Calculated properties

compound; space group; theory; B_0 [GPa]
Ni8Ir2Zn8PbTe2; I4/mmm; r²SCAN; 102
orthorhombic C16GeSi15; Pmm2, #25; r2SCAN+rVV10; 227
hexagonal Nb3O6Sr; P6_322, #182; r²SCAN; 130
Co3RuPd2; P4mm; r²SCAN; 198